Computed values

With PET-OMat-S (machine-learned potential), we obtain for Ruddlesden-Popper Ba2SnO4 (space group I4/mmm) (+1.6% biaxial strain in the (001) plane) an energy relative to the unstrained cell of 4.384 meV/atom and a mean in-plane stress, positive in tension of 2.502 GPa.